Simulation summary

## Ag in place of one Ti atom 3.1 Å below the Si/Ti-terminated TiSi(210) surface, axes b < c < a
r²SCAN+rVV10 on rescaled rev-vdW-DF2 geometries results
remark: the same calculation in rev-vdW-DF2 missed its lab check on pure metals
substitution energy (Ag taken from solid Ag, Ti returned to solid Ti): 3.27 eV
segregation energy (from the like site 5.1 Å deep, negative if this site is favored): -0.28 eV

## Sc in place of one Al atom 4.3 Å below the Al/Rh-terminated RhAl(110) surface
rev-vdW-DF2 results
remark: this method missed its lab check on pure metals
substitution energy (Sc taken from solid Sc, Al returned to solid Al): 0.09 eV

## In-for-Cu substitution in amorphous Cu₅₀Zr₅₀, site average
RPBE on r²SCAN geometries results
remark: not checked against measurements; a learned potential made the glass
substitution energy (against bulk In and bulk Cu): 0.32 eV

## one Ir solute atom at a substitutional site 2.0 Å under the FM Ni(111) surface
BEEF-vdW on rescaled rev-vdW-DF2 geometries results
remark: the same calculation in rev-vdW-DF2 missed its lab check on pure metals
substitution energy (Ir taken from solid Ir, Ni returned to ferromagnetic solid Ni): 0.15 eV
segregation energy (from the like site 4.0 Å deep, negative if this site is favored): 0.05 eV

## Al/Ir-terminated IrAl(110) with one Ir atom 0.3 Å below the surface replaced by Nb
RPBE on rescaled rev-vdW-DF2 geometries results
remark: the same calculation in rev-vdW-DF2 missed its lab check on pure metals
substitution energy (Nb taken from solid Nb, Ir returned to solid Ir): 1.26 eV
segregation energy (from the like site 4.4 Å deep, negative if this site is favored): -1.33 eV

## Al/Co-terminated CoAl(110) with one Co atom 0.2 Å below the surface replaced by Zr
rev-vdW-DF2 results
remark: this method missed its lab check on pure metals
substitution energy (Zr taken from solid Zr, Co returned to ferromagnetic solid Co): 0.54 eV
segregation energy (from the like site 4.1 Å deep, negative if this site is favored): -2.23 eV

## one H atom filling a single Pt vacancy 1.0 Å beneath the Si-terminated (011) facet of PtSi, b < a < c convention, H at the vacancy's side, vacancy formation taken into account
r²SCAN+rVV10 on rescaled rev-vdW-DF2 geometries results
remark: the same calculation in rev-vdW-DF2 missed its lab check on pure metals; metastable, as the impurity lies lower away from the site
substitution energy (H taken from gaseous ½ H2, Pt returned to solid Pt): 1.92 eV
segregation energy (from the like site 4.0 Å deep, negative if this site is favored): -0.45 eV

## TiN(100) surface with one N atom 4.3 Å below it replaced by Ga
RPBE on rescaled rev-vdW-DF2 geometries results
remark: the same calculation in rev-vdW-DF2 missed its lab check on pure metals
substitution energy (Ga taken from gaseous GaH3 minus 3/2 H2, N returned to gaseous NH3 minus 3/2 H2): 4.86 eV